Within r2SCAN, the Si_Hf-Oᵢ complex in polar orthorhombic hafnium oxide in Pca2₁ (energetically preferred configuration in each charge state) (remark: the supercell may bias an open shell's anisotropy; not checked against measurements) is found to have a minimum principal component of the elastic dipole tensor, charge state +1, Fermi level at the valence band maximum (positive for expansion) of -0.4 eV, a middle of the three eigenvalues of the elastic dipole P, charge state q = +1, Fermi level pinned at the VBM, P > 0 for expansion of 3.3 eV and a maximum eigenvalue of the elastic dipole tensor Pij for q = +1 and EF = E_VBM (positive = expansive) of 16.9 eV.
Zn on Si's site next to interstitial O in diamond cubic Si in Fd-3m (in its lowest form at each charge) was studied in DD-r²SCAN, where its minimum principal component of the elastic dipole tensor, charge state -1, Fermi level at the valence band maximum (positive for expansion) equals 0.3 eV, its middle of the three eigenvalues of the elastic dipole P, charge state q = -1, Fermi level pinned at the VBM, P > 0 for expansion equals 6.6 eV and its maximum eigenvalue of the elastic dipole tensor Pij for q = -1 and EF = E_VBM (positive = expansive) equals 16.4 eV.
Within HSE06, Alᵢ in 4H-silicon carbide (at the energy minimum of the migration path) (remark: a rival form or path lies close; not checked against measurements) is found to have a minimum principal component of the elastic dipole tensor, charge state +1, Fermi level at the valence band maximum (positive for expansion) of 17.2 eV, a middle of the three eigenvalues of the elastic dipole P, charge state q = +1, Fermi level pinned at the VBM, P > 0 for expansion of 18.8 eV and a maximum eigenvalue of the elastic dipole tensor Pij for q = +1 and EF = E_VBM (positive = expansive) of 24.9 eV.
Within r2SCAN, the B_Mg-F_O complex in rock-salt magnesium oxide (energetically preferred configuration in each charge state) (remark: not checked against measurements) is found to have a lowest principal value of the force dipole tensor at defect charge q = 0 (positive when it dilates the crystal) of -1.6 eV, an intermediate principal elastic dipole component, charge 0 (sign convention: positive = expansive) of 11.1 eV and a maximum eigenvalue of the elastic dipole tensor Pij for q = 0 (positive = expansive) of 21.4 eV.
Within r2SCAN, the C_N-Li_Al complex in w-aluminum nitride (energetically preferred configuration in each charge state) (remark: not checked against measurements) is found to have a minimum principal component of the elastic dipole tensor, charge state -1, Fermi level at the valence band maximum (positive for expansion) of -4.4 eV, a middle of the three eigenvalues of the elastic dipole P, charge state q = -1, Fermi level pinned at the VBM, P > 0 for expansion of 15.8 eV and a maximum eigenvalue of the elastic dipole tensor Pij for q = -1 and EF = E_VBM (positive = expansive) of 15.8 eV.
Gaᵢ in α-alumina (at the energy minimum of the migration path) was studied in r2SCAN (remark: a rival form or path lies close; not checked against measurements), where its minimum principal component of the elastic dipole tensor, charge state +1, Fermi level at the valence band maximum (positive for expansion) equals 27.8 eV, its middle of the three eigenvalues of the elastic dipole P, charge state q = +1, Fermi level pinned at the VBM, P > 0 for expansion equals 27.8 eV and its maximum eigenvalue of the elastic dipole tensor Pij for q = +1 and EF = E_VBM (positive = expansive) equals 51.4 eV.
The Sn_Ti-Va_Ti complex in hcp titanium (at the energy minimum of the migration path) was studied in RPBE (remark: a rival form or path lies close; the same calculation in PBEsol missed its lab check), where its minimum principal component of the elastic dipole tensor (positive = expansive) equals -2.9 eV, its middle principal value of the elastic dipole tensor Pij (positive = expands the crystal) equals -1.3 eV and its largest principal value of the elastic dipole tensor (positive for lattice expansion) equals -0.9 eV.
The Va_Ga-Va_N complex in wurtzite gallium nitride (energetically preferred configuration in each charge state) was studied in r2SCAN (remark: not checked against measurements), where its minimum principal component of the elastic dipole tensor, charge state -2, Fermi level at the valence band maximum (positive for expansion) equals -5.9 eV, its middle of the three eigenvalues of the elastic dipole P, charge state q = -2, Fermi level pinned at the VBM, P > 0 for expansion equals -5.9 eV and its maximum eigenvalue of the elastic dipole tensor Pij for q = -2 and EF = E_VBM (positive = expansive) equals 2.2 eV.
Pdᵢ in germanium-I (at the energy minimum of the migration path) was studied in PBEsol (remark: the same calculation in r2SCAN missed its lab check), where its lowest principal value of the force dipole tensor at defect charge q = 0 (positive when it dilates the crystal) equals 4.6 eV, its intermediate principal elastic dipole component, charge 0 (sign convention: positive = expansive) equals 6.4 eV and its maximum eigenvalue of the elastic dipole tensor Pij for q = 0 (positive = expansive) equals 6.4 eV.
Within r2SCAN, Y_Ge in argutite (germanium dioxide) (energetically preferred configuration in each charge state) (remark: not checked against measurements) is found to have a minimum principal component of the elastic dipole tensor, charge state -1, Fermi level at the valence band maximum (positive for expansion) of 15.2 eV, a middle of the three eigenvalues of the elastic dipole P, charge state q = -1, Fermi level pinned at the VBM, P > 0 for expansion of 31.8 eV and a maximum eigenvalue of the elastic dipole tensor Pij for q = -1 and EF = E_VBM (positive = expansive) of 33.9 eV.
Within r2SCAN, Ta_Si in beta-silicon nitride in P6₃/m (energetically preferred configuration in each charge state) (remark: the supercell may bias an open shell's anisotropy; not checked against measurements) is found to have a lowest principal value of the force dipole tensor at defect charge q = 0 (positive when it dilates the crystal) of 9.0 eV, an intermediate principal elastic dipole component, charge 0 (sign convention: positive = expansive) of 18.7 eV and a maximum eigenvalue of the elastic dipole tensor Pij for q = 0 (positive = expansive) of 23.1 eV.
The F_O-Va_Hf complex in monoclinic ordered Hf₀.₅Zr₀.₅O₂ in Pc (ordered alloy, lowest-energy configuration for each charge state) was studied in DD-r²SCAN (remark: not checked against measurements), where its minimum principal component of the elastic dipole tensor, charge state -3, Fermi level at the valence band maximum (positive for expansion) equals 3.3 eV, its middle of the three eigenvalues of the elastic dipole P, charge state q = -3, Fermi level pinned at the VBM, P > 0 for expansion equals 13.0 eV and its maximum eigenvalue of the elastic dipole tensor Pij for q = -3 and EF = E_VBM (positive = expansive) equals 14.9 eV.
Within DD-r²SCAN, the F_O-Va_O complex in monoclinic gallium oxide (energetically preferred configuration in each charge state) (remark: not checked against measurements) is found to have a minimum principal component of the elastic dipole tensor, charge state +1, Fermi level at the valence band maximum (positive for expansion) of -10.2 eV, a middle of the three eigenvalues of the elastic dipole P, charge state q = +1, Fermi level pinned at the VBM, P > 0 for expansion of -0.5 eV and a maximum eigenvalue of the elastic dipole tensor Pij for q = +1 and EF = E_VBM (positive = expansive) of 2.1 eV.
Within r2SCAN, the B_Si-C_O complex in low quartz (silica) (energetically preferred configuration in each charge state) (remark: not checked against measurements) is found to have a minimum principal component of the elastic dipole tensor, charge state +1, Fermi level at the valence band maximum (positive for expansion) of -15.3 eV, a middle of the three eigenvalues of the elastic dipole P, charge state q = +1, Fermi level pinned at the VBM, P > 0 for expansion of -1.9 eV and a maximum eigenvalue of the elastic dipole tensor Pij for q = +1 and EF = E_VBM (positive = expansive) of 9.3 eV.
Within DD-r²SCAN, the Li_Zn-W_In complex in monoclinic IGZO (InGaZnO₄) in P2/m (cation-ordered structure, lowest-energy configuration for each charge state) (remark: the supercell may bias an open shell's anisotropy; not checked against measurements) is found to have a minimum principal component of the elastic dipole tensor, charge state +1, Fermi level at the valence band maximum (positive for expansion) of -8.2 eV, a middle of the three eigenvalues of the elastic dipole P, charge state q = +1, Fermi level pinned at the VBM, P > 0 for expansion of -4.2 eV and a maximum eigenvalue of the elastic dipole tensor Pij for q = +1 and EF = E_VBM (positive = expansive) of -0.1 eV.
N on O's site next to interstitial H in monoclinic ZrO2 in P21/c (in its lowest form at each charge) was studied in r2SCAN (remark: not checked against measurements), where its lowest principal value of the force dipole tensor at defect charge q = 0 (positive when it dilates the crystal) equals -1.4 eV, its intermediate principal elastic dipole component, charge 0 (sign convention: positive = expansive) equals 1.8 eV and its maximum eigenvalue of the elastic dipole tensor Pij for q = 0 (positive = expansive) equals 6.2 eV.
Within HSE06, Arᵢ in bixbyite indium oxide in Ia-3 (at the energy minimum of the migration path) (remark: not checked against measurements) is found to have a lowest principal value of the force dipole tensor at defect charge q = 0 (positive when it dilates the crystal) of 11.4 eV, an intermediate principal elastic dipole component, charge 0 (sign convention: positive = expansive) of 29.1 eV and a maximum eigenvalue of the elastic dipole tensor Pij for q = 0 (positive = expansive) of 29.1 eV.
Within DD-r²SCAN, interstitial H in wurtzite BeO in P63mc (in its lowest form at each charge) (remark: not checked against measurements) is found to have a minimum principal component of the elastic dipole tensor, charge state -1, Fermi level at the valence band maximum (positive for expansion) of 8.9 eV, a middle of the three eigenvalues of the elastic dipole P, charge state q = -1, Fermi level pinned at the VBM, P > 0 for expansion of 10.3 eV and a maximum eigenvalue of the elastic dipole tensor Pij for q = -1 and EF = E_VBM (positive = expansive) of 10.3 eV.
Within r2SCAN, Siᵢ in cubic diamond (carbon) (at the energy minimum of the migration path) (remark: this method missed its lab check) is found to have a lowest principal value of the force dipole tensor at defect charge q = 0 (positive when it dilates the crystal) of 36.4 eV, an intermediate principal elastic dipole component, charge 0 (sign convention: positive = expansive) of 41.7 eV and a maximum eigenvalue of the elastic dipole tensor Pij for q = 0 (positive = expansive) of 87.1 eV.
Within HSE06, F on O's site next to a vacancy of O in hexagonal La2O3 in P-3m1 (in the lowest form on its migration path) (remark: the pair may not be bound; a rival form or path lies close; not checked against measurements) is found to have a minimum principal component of the elastic dipole tensor, charge state +3, Fermi level at the valence band maximum (positive for expansion) of 6.0 eV, a middle of the three eigenvalues of the elastic dipole P, charge state q = +3, Fermi level pinned at the VBM, P > 0 for expansion of 6.0 eV and a maximum eigenvalue of the elastic dipole tensor Pij for q = +3 and EF = E_VBM (positive = expansive) of 6.5 eV.